First-principles data

## ScGdCl6 [C2]
r2SCAN+rVV10 results
ΔE_hull: 37 meV per atom
cohesive energy of the solid: 4.61 eV/atom
crystallographic density Dx: 3.06 g cm⁻³